## SiGe [Imm2], -2.4% biaxial strain in the (001) plane
Tersoff (force field) results
elastic strain energy: 14.62 meV/atom
mean biaxial stress (tension positive): -4.367 GPa

## Bi2Sb2S2TeSe3 [Cm, No. 8]
HSE06+D3(BJ) results
volume per atom: 27 A^3/atom